* rhombohedral SnF3 [R-3, #148]: r2SCAN volume 17.0 Å³/atom
* orthorhombic LiAl2O2N [Cmc21, #36]: an optimally tuned hybrid calculated band gap 7.04 eV
* monoclinic Na4Sb2O5 [Cm, #8]: PBEsol calculated least direct gap 1.08 eV
* AgCdZnAlS4 [I-4]: r²SCAN+rVV10 magnetic moment 0.00 μB/atom
* M-samarium orthotantalate: r²SCAN, of the electrons alone, at long wavelengths birefringence 0.111, refractive index 2.075
* (0001)-oriented trigonal dititanium carbide surface [P-3m1, #164]: r2SCAN work function 4.72 eV
* triclinic Ti6Sn4W3MoO32 [P1, #1]: r²SCAN+rVV10 formation energy -2.60 eV/atom
* Na2NbSi4O11 [I4/m]: r2SCAN volume 13.1 Å³/atom
* tetragonal BaMg2Ga2N4 [P4/m, #83]: r²SCAN+rVV10 formation energy -0.86 eV/atom
* (211)-oriented tetragonal Al8F25 surface [P-42m, #111]: r2SCAN (remark: perhaps lowered by a distortion) surface energy 1.06 J/m2
* orthorhombic Ga2SiSe4 [I222, #23]: r²SCAN+rVV10 mean surface energy of the equilibrium shape 0.28 J/m², share of the equilibrium shape on its main form of face 40 %, flatness of the equilibrium shape 1.04, elongation of the equilibrium shape 3.26, sphericity of the equilibrium shape 0.81, formation energy of a 5 nm particle -0.418 eV per atom
* LuY9Co8Al6 [Pm], neutral Y vacancy, Y-rich: r2SCAN formation energy 0.93 eV